Crystal  System  Functional  Remark  Result
amorphous In-Ga-Zn oxide (In:Ga:Zn = 1:2:1)  In atom (bonded to 6 O at 2.06 to 2.42 Å), defect-free, quenched sample 4  r2SCAN  such values missed their lab check, which had only other elements; a learned potential made the glass  QCC C_Q for In-115 205 MHz; EFG asymmetry parameter η 0.40
amorphous In-Ga mixed oxide with a molar In-to-Ga ratio of 1:1  In atom (bonded to 6 O at 2.05 to 2.39 Å), quenched sample no. 2, free of defects  r2SCAN with semicore states  such values missed their lab check, which had only other elements; a learned potential made the glass  QCC C_Q for In-115 -329 MHz
amorphous In-Ga-Zn oxide (In:Ga:Zn = 4:2:3)  In atom (bonded to 5 O; 2.97 Å from the defect) at an O vacancy (charge 0; the missing O was bonded to 1 In and 2 Ga; nearest metals Ga at 1.5 Å, In at 1.7 Å, Ga at 2.9 Å, In at 3.0 Å and Zn at 3.2 Å)  HSE06 on r2SCAN geometries  such values missed their lab check, which had only other elements; a learned potential made the glass  QCC C_Q for In-115 -113 MHz
a-InGaZnO (In:Ga:Zn = 1:4:1)  In atom (bonded to 5 O at 2.03 to 2.27 Å) (the lower in coupling of 2 such), quenched sample no. 2, free of defects  LAK on r2SCAN geometries  such values missed their lab check, which had only other elements; a learned potential made the glass  QCC C_Q for In-115 -294 MHz
low-density a-InGaZnO₄ model with ρ = 5.24 g·cm⁻³  In atom (bonded to 4 O; 3.73 Å from the defect) at an O vacancy holding one H (charge +1; as H on metal; the missing O was bonded to 1 In and 2 Zn; nearest metals In at 1.9 Å, Zn at 2.2 Å, Zn at 2.3 Å, Zn at 3.3 Å and In at 4.1 Å)  HSE06 on r2SCAN geometries  such values missed their lab check, which had only other elements; a learned potential made the glass; includes a lasting rearrangement of the glass  QCC C_Q for In-115 -223 MHz
a-InGaZnO (In:Ga:Zn = 3:1:2)  In atom (with a share of the trapped electrons; neighbours O at 2.11, 2.15, 2.16, 2.28 and 2.41 Å; nearest metal In at 2.98 Å; 2.26 Å from the defect) at an O vacancy holding one H (charge -1; as H on metal; the missing O was bonded to 4 In; nearest metals In at 1.9 Å, In at 2.0 Å, In at 2.3 Å, In at 2.3 Å and Ga at 3.5 Å)  r2SCAN  such values missed their lab check, which had only other elements; a learned potential made the glass; metals trap two of the electrons, and in HSE06 such forms are almost never as stable as charge +1  QCC C_Q for In-115 262 MHz; EFG asymmetry parameter η 0.29
amorphous In-Ga oxide (In:Ga = 1:5)  In atom (bonded to 5 O; to 6 O without the defect; 2.03 Å from the defect) at an O vacancy (charge +2; the missing O was bonded to 1 In and 3 Ga; nearest metals In at 2.0 Å, Ga at 2.2 Å, Ga at 2.4 Å, Ga at 2.8 Å and Ga at 3.3 Å)  r2SCAN  such values missed their lab check, which had only other elements; a learned potential made the glass; includes a lasting rearrangement of the glass  QCC C_Q for In-115 307 MHz; EFG asymmetry parameter η 0.59
a-InGaZnO (In:Ga:Zn = 5:1:6)  In atom (bonded to 6 O; 2.70 Å from the defect) at an O vacancy holding two H (charge +2; as one H on metal and a hydroxyl; the missing O was bonded to 1 In, 1 Ga and 1 Zn; nearest metals Zn at 1.7 Å, Ga at 2.0 Å, In at 2.8 Å, Zn at 3.3 Å and Zn at 3.3 Å)  HSE06 on r2SCAN geometries  such values missed their lab check, which had only other elements; a learned potential made the glass  QCC C_Q for In-115 -158 MHz